DFT results

Task: estimate the rev-vdW-DF2 result for NH2NH* on Ir(111) at an acac precoverage of 1.9 nm⁻² (1.61 nm² cell, acac: acetylacetonate).
Answer: closest N(ads)–Ir(surf) contact 2.11 Å, intramolecular N–H bond length of the adsorbed species 1.03 Å and r(N–N) within the adsorbate 1.45 Å

Task: estimate the ωB97M-V/SMD//B3LYP-D4 result for water-induced In–As bond scission in aqueous In(OH)2(H2O)-AsH2 (a molecular model of InAs) (3 further explicit waters, in pure water, hydrolysis) (remark: this method missed its lab check; the metal has fewer neighbors than in many solids, so may react far more easily than its film; the metal may hold too few waters; ωB97M-V's barriers on metals are below measured ones).
Answer: gas-phase electronic energy component of the Gibbs free energy of activation at 25 °C 173.2 kJ mol⁻¹, solvation contribution to the Gibbs free energy of activation (implicit solvent, 25 °C) -50.7 kJ mol⁻¹, vibrational zero-point term in the activation Gibbs energy at T = 25 °C -22.5 kJ mol⁻¹, thermal enthalpy part of the Gibbs energy barrier at 25 °C 1.2 kJ mol⁻¹ and entropic contribution (−TΔS‡) to the Gibbs free energy of activation at 25 °C -2.4 kJ mol⁻¹

Q: What does r²SCAN+rVV10 give for Mg and Si co-doped wurtzite GaN (8.33% and 8.33% of cation sites, respectively) (stress-free, one quasi-random Ga40Mg4Si4N48 cell, single domain) (remark: not checked against measurements)?
A: The piezoelectric stress coefficient e33 is 0.81 C/m2, the piezoelectric stress coefficient e31 is -0.45 C/m2, the piezoelectric stress coefficient e15 is -0.31 C/m2 and the clamped-film piezoelectric coefficient e31,f is -0.66 C/m2.

Q: What does r2SCAN give for an O atom (bonded to 3 Ga; 2.41 Å from the defect) at an O vacancy (charge +2; the missing O was bonded to 2 Ga and 1 Zn; nearest metals Ga at 2.0 Å, Zn at 2.4 Å, Ga at 2.9 Å, Ga at 3.0 Å and Ga at 3.1 Å) in amorphous Ga-Zn-O with Ga:Zn = 5:1 (remark: not checked against measurements; a learned potential made the glass; includes a lasting rearrangement of the glass; without the cell's charged background, about 0.2 eV higher per unit of positive charge; with the core hole its sign may differ)?
A: The initial-state oxygen 1s core-electron binding energy minus its mean value in the film without defects is 0.27 eV and the initial-state contribution to the O 1s binding energy shift, referenced to the same atom with no defect present is 0.13 eV.

Task: estimate the rev-vdW-DF2 result for the band of the Ge-H stretch of GeH bonded to Si (one mode per cell) at the reacting site after the step GeH3* → GeH* + H2(g) (at two bonded surface atoms (Si-GeH3 and Si-H)) on Si(110) slab with H atoms on the remaining surface sites (1.3 nm² cell) (remark: the product may have lower forms).
Answer: ν̃_harm 1855 cm^-1

Task: estimate the rev-vdW-DF2 result for an ordered monolayer of the carboxylic acid C11H5F17O2 (R-COOH → RCOO* + H*, R = 1H,1H,2H,2H-perfluorodecyl, H* on a surface anion) on bare monoclinic HfO2(001) (remark: not checked against measurements; a small difference, which magnifies errors; at one density or more, includes a rearrangement of the surface).
Answer: reaction energy per additional molecule as coverage goes from 1.90 to 2.53 nm⁻² (negative if favourable) -2.8 eV and reaction energy per additional molecule as coverage goes from 2.53 to 3.79 nm⁻² (negative if favourable) -2.5 eV

Task: estimate the PBEsol result for polar orthorhombic (Pca2_1) ZrO2, La on 3.12% of cation sites, Gd on 3.12% of cation sites, compensating O vacancies on 1.56% of O sites (stress-free, one quasi-random Zr30LaGdO63 cell, uniform polarization reversal with the polar and spacer layers swapping roles) (remark: the same calculation in r2SCAN+rVV10 missed its lab check; real films switch at far lower fields).
Answer: forward intrinsic coercive field (maximum-slope estimate from the switching path) 7.6 MV/cm and intrinsic coercive field for backward switching, from the steepest slope of the energy path 6.4 MV/cm

Q: What does LDA give for HfO2:Dy (Pca2₁, 6.25% cation-site substitution, 1.56% of O sites vacant for charge balance) (stress-free, one quasi-random Hf30Dy2O63 cell, uniform polarization reversal with the polar and spacer layers swapping roles) (remark: not checked against measurements)?
A: The energy of the switched state referenced to the as-built state, dopants staying on the same sites is 18.2 meV per formula unit and the Ps along c (ΔP/2) is 51.5 μC cm⁻².

Q: What does ωB97M-V/SMD//B3LYP-D4 give for the first transition state in the aqueous cleavage of the Si-O bond of Si(OSiH3)2F-OSiH3 (a cluster model of SiO2) by water (helped by NH4⁺) (3 further explicit waters, etchant at 1 mol/L, associative path; at this point: Si-O forms)?
A: The WBI of the Si–O bond to the leaving group is 0.70, the central Si atomic charge (IAO) is 1.95 e, the partial charge on the leaving oxygen from intrinsic atomic orbital analysis is -1.01 e and the Wiberg index of the developing Si···O bond is 0.21.

Q: What does PBE0-D3(BJ)//ωB97X-D3(BJ) give for the gas-phase formation of MoH(O)2I and SiH3SiH2I from MoO2I2 and Si2H6 via ligand exchange (remark: not checked against measurements)?
A: The singlet TS enthalpy relative to isolated reactants (T = 298 K) is 97.6 kJ mol⁻¹.

Task: estimate the ωB97X-D3(BJ) result for gaseous BCl3(OMe2)⁺ (doublet, cation of: trichloro(dimethyl ether)boron).
Answer: energy of zero-point vibrations 2.486 eV

Task: estimate the LAK + defect scattering theory result for Mg at the Al position (Mg_{Al}) in titanium trialuminide (Al3Ti) (I4/mmm, no. 139) (the 2b Al site, D022 structure) (remark: not checked against measurements).
Answer: direction-averaged residual resistivity per atomic percent in the dilute limit 2.56 μΩ cm per at.%

Q: What does r²SCAN+rVV10 give for the reaction AsH2* + H* → AsH* + H2(g) (elimination from an adsorbed fragment; the group's H leaves with the other site's H) at a threefold atom at the trench's edge and the dimer atom that it bears (Ga-AsH2 and As-H) on otherwise adsorbate-free β2(2×4) GaAs(001) (2.55 nm² cell) (remark: not checked against measurements)?
A: The barrier height is 1.84 eV.

Q: What does HSE06 ΔSCF on r²SCAN+rVV10 geometries give for a surface O atom (bonded to Zn and Ga, and to Ti of the adsorbate; 0.6 Å below the adsorbate-free surface's top heavy atom) beside the adsorbed product of the step O-H* + Ti(NMe2)4 → O-Ti(NMe2)3* + HNMe2 on amorphous InGaZnO4 with 6.9 OH groups/nm² (coverage 0.86 per nm²) (remark: its lab check passed, but had no case like this; one small patch, and a learned potential made the glass; the surface is metastable, as it has a lower form; the product may have lower forms)?
A: The O 1s binding energy (referenced to the vacuum level of the adsorbate-free surface, calibrated to one measured line) is 534.43 eV and the XPS chemical shift of O 1s from the substrate component is -0.11 eV.

Task: estimate the PBE0-D3(BJ) result for the gas-phase reaction NbOF3 → NbOF2 + F (remark: not checked against measurements).
Answer: bond dissociation enthalpy at 298 K 593.6 kJ mol⁻¹ and reaction entropy ΔSr (298 K, 1 bar) 155 J/(mol K)

Task: estimate the r²SCAN+rVV10 result for a full inhibitor layer of 2,2,6,6-tetramethyl-3,5-heptanedione (enol) (bound by Hthd → C11H19O2* + ½ H2) on bare Mo(110) (1.54 nm² cell, 1.3 molecules per nm²).
Answer: average carbon–molybdenum distance for the bonds that attach the adsorbate to the surface 2.33 Å, average oxygen–molybdenum distance for the bonds that attach the adsorbate to the surface 2.19 Å, mean charge of a molecule's largest adsorbed fragment from Bader analysis -1.92 e and μ_cell(inhibited) − μ_cell(uninhibited), positive for the positive end outward 1.17 e Å